Compound, Symmetry, Theory, 4d-projected local density of states at the Fermi level per eV per silver atom, 5d-projected local density of states at the Fermi level per eV per mercury atom, 5s-projected local density of states at the Fermi level per eV per tin atom, 5p-projected local density of states at the Fermi level per eV per tin atom, 5s-projected local density of states at the Fermi level per eV per tellurium atom, 5p-projected local density of states at the Fermi level per eV per tellurium atom
Ag2HgSnTe4, I-42m, r2SCAN+rVV10, 0.006, 0.001, 0.00, 0.00, 0.00, 0.014